At the r2SCAN meta-GGA level, Sc2PtZn2 (space group Cmmm) shows a calculated band gap Eg of 0.00 eV.

According to r2SCAN+rVV10, C6H16CoN10O8 (space group P-1) has a ΔE to next VB (same spin) of 0.10 eV and an energy distance to the opposite-spin VBM of 0.67 eV.

At the r2SCAN meta-GGA level, Na3Mn2TaSe6 (space group C2/m) shows an electron effective mass for density of states calculations of 2.2 m₀, a conduction band effective density of states Nc at 300 K of 8e+19 cm⁻³, a separation between the lowest conduction band and the next one of the same spin of 0.33 eV, a hole eff. mass of 0.71 m₀, an effective hole mass for density of states calculations of 0.70 m₀ and a hole effective density of states (Nv) at 300 K of 1.5e+19 cm⁻³.

At the HSE06 hybrid DFT level, K2Mg3Br8 (space group C2/m) shows a calculated band gap Eg of 5.27 eV.